Crystal; Space group; Functional; Calculated min. direct gap [eV]; Calculated band gap in the presence of spin-orbit coupling [eV]
Rb2NaCaCl5; Cmcm, orthorhombic; HSE06; 6.15; 6.14